First-principles data

Q: What does DFT-PBEsol give for the (11-20) surface of TaNb3N4 (space group P-6m2) (7.4 Å film)?
A: The mean nearest-neighbor separation is 2.089 Å, the z_max − z_min of the slab's atomic positions is 5.880 Å and the min. internuclear distance is 1.997 Å.